DFT results

compound & space group & method & remark & net spin moment [Bohr magnetons per atom] \\
\hline
orthorhombic Sc$_3$HfN$_4$ & #65 & r2SCAN & - & 0.00 \\
cubic CsRbGeCl$_6$ & #216 & r²SCAN+rVV10 & - & 0.00 \\
rhombohedral TiTa$_4$W$_4$Sn & #160 & r2SCAN & - & 0.00 \\
rhombohedral Sc$_3$MoO$_6$ & #148 & r²SCAN+U & - & 0.00 \\
tetragonal Cu$_2$ZnO$_4$ & #88 & r²SCAN+U & - & 0.00 \\
orthorhombic Hf$_3$C$_2$N & #71 & r2SCAN & - & 0.00 \\
orthorhombic Tl$_2$MgTe$_2$ & #72 & r²SCAN+rVV10 & - & 0.00 \\
orthorhombic Ac$_3$C$_4$ & #65 & r2SCAN & - & 0.00 \\
cubic Ca$_2$AuP & #225 & r2SCAN & - & 0.00 \\
Cd2InSbTe2 & Pmn21 & r²SCAN+rVV10 & - & 0.00 \\
triclinic Li$_3$MgSbO$_5$ & #2 & r2SCAN & - & 0.00 \\
trigonal La$_4$InAl$_3$N$_8$ & #152 & HSE06 & - & 0.00 \\
rhombohedral GaAlGe$_4$As$_2$ & #160 & r²SCAN+rVV10 & - & 0.00 \\
tetragonal LiSrO & #129 & PBEsol & - & 0.00 \\
orthorhombic ZnIn$_2$GeN$_4$ & #31 & r²SCAN+rVV10 & - & 0.00 \\
orthorhombic Gd$_2$NpO$_6$ & #71 & r²SCAN+U & the magnetic order is undecided & 1.67 \\